the gas-phase reaction WOBr2 → WBr2 + O by r2SCAN-D4//PBE0-D3(BJ) (remark: not checked against measurements; a ground state's spin is unsure) → Δ_rH(298 K) 747.8 kJ mol⁻¹
otherwise Br-terminated Si(001)-(2×1), reaction B2H6(g) → BH3* + BH3(g) (dissociative adsorption) at the two atoms of one dimer (bare Si and bare Si), slab model with a 2.36 nm² lateral cell by HSE06-D3(BJ)//r2SCAN+rVV10 with a CCSD(T) cluster correction (remark: r2SCAN+rVV10 missed its lab check on barriers; the saddle covers only part of the step) → barrier height referenced to the adsorbed state 0.37 eV, E_TS relative to separated reactants -0.03 eV, effective energy barrier including the desorption step (largest climb from any state to any later state) 0.37 eV
free-standing (110) slab of polar orthorhombic (Pca21) Hf0.5Zr0.5O2 with 8 cation layers, [001] polar axis, Hf and Zr on alternating atomic planes, H2O adsorbed on both surfaces at 1 per 37 Å² each by r2SCAN+rVV10 (remark: not checked against measurements; sensitive to the arrangement of H; the k-mesh can miss a band edge) → E_vac − E_VBM averaged over both surfaces 6.29 eV, depth of the conduction band minimum below the vacuum level, averaged over both faces 1.81 eV, calculated band-gap energy (counting any surface states) 4.47 eV
two-atom system of uncharged Ni and Hg in free space, lowest-lying state found, measured from the free-atom dissociation limit by scalar-relativistic LDA (remark: not checked against measurements) → interaction energy at a separation of 0.35 Å 7879.8 eV, interaction energy at a separation of 0.4 Å 5364.3 eV, interaction energy at a separation of 0.45 Å 3781.0 eV, interaction energy at a separation of 0.5 Å 2724.1 eV, interaction energy at a separation of 0.6 Å 1441.0 eV, interaction energy at a separation of 0.7 Å 791.9 eV
single Pb atom on freestanding 1H-WS2 monolayer with an S divacancy formed by removing the top and bottom S atoms of one column by r2SCAN+rVV10 (remark: this method missed its lab check) → E_sheet + E_free atom − E_sheet+atom at the most stable site 2.69 eV, relative energy of the permeation transition state (reference: isolated atom) 2.72 eV, most favorable site energy measured from bulk lead 0.41 eV, saddle-point energy for Pb permeation through the sheet, relative to bulk Pb 5.82 eV, energy at the global minimum site vs. adatom on the pristine sheet -1.74 eV, transition-state energy for passing through the sheet, relative to an adatom on the pristine sheet 3.67 eV
Rh (Fm-3m, cubic), substitutional copper impurity by RPBE + defect scattering theory → dρ_0/dc (c → 0) 2.55 μΩ cm per at.%
bare Mo(110), reaction [C6H5N]H* + MoCp2H2 → [C6H5N]MoH(C5H5)2* + H2 (MoCp2H2 = bis(cyclopentadienyl)dihydridomolybdenum) at a full inhibitor layer of aniline (bound by aniline → C6H6N* + ½ H2; 2.6 per nm²), 1.54 nm² cell by rev-vdW-DF2//r2SCAN+rVV10 (remark: not checked against measurements; from a constrained structure, not a true saddle) → E_TS relative to the separated reactants 2.72 eV, surface reaction barrier starting from the adsorbed state 3.40 eV
methylated amorphous SiO2 as a model for SiOCH, with 2.8 Si–CH3 nm⁻² and 1.4 OH nm⁻², reaction O-H* + CoCp2 → O-Co(C5H5)* + CpH (CoCp2 = bis(cyclopentadienyl)cobalt) at a full inhibitor layer of bis(dimethylamino)dimethylsilane (bound by SiMe2(NMe2)2 + H* → SiC4H12N* + C2H7N; 0.7 per nm²), 1.45 nm² of surface per supercell by HSE06-D3(BJ)//r2SCAN+rVV10 (remark: not checked against measurements; its electronic state is in doubt; one patch of a glass that a learned potential made; the slab may have a lower form) → reaction energy between isolated reactants and isolated products 1.29 eV
amorphous multicomponent oxide with In, Ga and Zn cations in a mole ratio of 1:3:2, Ga atom (bonded to 4 O; 2.38 Å from the defect) at interstitial H (charge +1; as a hydroxyl; nearest metals Zn at 2.2 Å, Zn at 2.4 Å, Ga at 2.4 Å, Zn at 2.5 Å and Zn at 2.5 Å) by LAK on r2SCAN geometries (remark: such values missed their lab check; a learned potential made the glass) → ⁷¹Ga QCC (C_Q) 21.8 MHz
amorphous form of Ga2O3, O atom (of a hydroxyl; neighbours Ga at 1.90 Å (which has 4 O), Ga at 2.15 Å (5 O); H at 0.970 Å; 0.97 Å from the defect) at interstitial H (charge +1; as a hydroxyl; nearest metals Ga at 2.4 Å, Ga at 2.6 Å, Ga at 2.6 Å, Ga at 3.1 Å and Ga at 3.4 Å) by LAK on r2SCAN geometries (remark: such values missed their lab check; a learned potential made the glass; includes a lasting rearrangement of the glass; the sign means little, as η is near 1) → C_Q (e²qQ/h) of ¹⁷O -6.39 MHz, asymmetry parameter η of the electric field gradient tensor 0.82
amorphous multicomponent oxide with In, Ga and Zn cations in a mole ratio of 2:1:3, In atom (bonded to 6 O; 3.62 Å from the defect) at an O vacancy (charge 0; the missing O was bonded to 1 In and 2 Zn; nearest metals In at 1.2 Å, Zn at 2.3 Å, Zn at 2.4 Å, In at 3.0 Å and Zn at 3.1 Å) by LAK on r2SCAN geometries (remark: such values missed their lab check, which had only other elements; a learned potential made the glass; includes a lasting rearrangement of the glass) → indium-115 quadrupolar coupling C_Q -232 MHz
clean CoSi2(111) with the surface stacking sequence Si/Co/Si, surface Si atom (bonded to 3 Co and 3 Si, and to Cl of the adsorbate; level with the adsorbate-free surface's top heavy atom) beside reacted SiH3Cl (split into SiH3 (on Co and Si) and Cl (on Co and Si)), areal coverage of 0.91 per square nanometer by r2SCAN ΔSCF on r2SCAN+rVV10 geometries (remark: its lab check passed, but had no case like this; other products may be lower) → Si 2p3/2 core-level binding energy relative to E_F (calibrated against one experimental peak) 99.63 eV, E_B(Si 2p3/2) − E_B(substrate Si 2p3/2) 0.24 eV, Si 2p3/2 initial-state shift vs. the substrate line 0.31 eV, screening component of the substrate-referenced silicon 2p3/2 binding-energy shift -0.07 eV
NH3 adsorption on AlN(0001) covered by OH on 0.75 and H2O on 0.25 of the top Al atoms, coverage 1.00 × 10¹⁴ cm⁻², molecular state by r2SCAN+rVV10 (remark: the slab has an unscreened polarization field; the surface is metastable, as it has a lower form; at best metastable, as a reacted form is lower in r2SCAN+rVV10) → slab deformation energy 0.21 eV, adsorbate deformation energy 0.01 eV, adsorbate-surface interaction energy relative to the deformed fragments -0.70 eV, E_c^nl contribution to E_ads -0.11 eV, ZPE change on adsorption 0.09 eV, highest harmonic wavenumber of the adsorbate 3604 1/cm
the reaction C2H4* → 2 CH2* on Si-terminated C54-TiSi2(111) by harmonic transition-state theory on rev-vdW-DF2 (remark: this method missed its lab check on barriers) → base-10 logarithm of the forward reaction rate constant in s⁻¹ at 200 °C 0.6, base-10 logarithm of the forward reaction rate constant in s⁻¹ at 300 °C 2.9, base-10 logarithm of the forward reaction rate constant in s⁻¹ at 400 °C 4.5, log₁₀(k_−1/s⁻¹), reverse step, per site with θ = 1 for each reacting adsorbate, T = 300 °C 4.4, base-10 logarithm of the reactive sticking coefficient at 300 °C -7.1
halite-structured Al0.67Sc0.33N with a cation-site Mg occupancy of 2.08% and an anion-site O occupancy of 2.08%, relaxed lattice parameters and positions (zero stress), one Al31Sc16MgN47O SQS, no configurational averaging by r²SCAN (remark: the same calculation in r2SCAN+rVV10 missed its lab check) → ΔE relative to wurtzite 139.1 meV per formula unit
CH3C(N)NCCH2 adsorbed on Cu(111) by rev-vdW-DF2 → d_min(C–Cu), adsorbate C to surface Cu 2.03 angstrom, d_min(N–Cu), adsorbate N to surface Cu 1.92 angstrom, largest C-C bond length inside the adsorbate 1.50 angstrom, longest C-N bond length in the adsorbate 1.34 angstrom